DFT results

compound & theory & remark & thermochemical threshold energy at 0 K [eV] \\
\hline
gas-phase dissociative ionization e⁻ + CrO2H(OiPr) → CrO2H⁺ (rearranged) + OiPr + 2 e⁻ & PBE0-D3(BJ)//ωB97X-D3(BJ) & not checked against measurements; the double hybrid and the other functionals disagree & 10.62 \\